Simulation summary

When BaAu6Zn12 in R-3m is calculated with DFT (r2SCAN), the absorption of a small sphere in water (400 to 700 nm) is 14 μm²/μm³ and the absorption of a small sphere in water (700 to 1350 nm) is 3.9 μm²/μm³.

Experiment gives MgAl2O4 (Fd-3m) an electronic permittivity of 3 (from n squared). Experiment gives MgAl2O4 (spinel, Fd-3m) a refractive index of 1.719 (at 589 nm, artificial). We ran r2SCAN shifted to the HSE06 gap on MgAl2O4 in R3m and found that its refractive index at long wavelengths is 1.67, its electronic permittivity is 2.80, its refractive index at 589 nm is 1.69, its birefringence at long wavelengths is 0.000, its birefringence at 589 nm is 0.000 and its Abbe number is 77.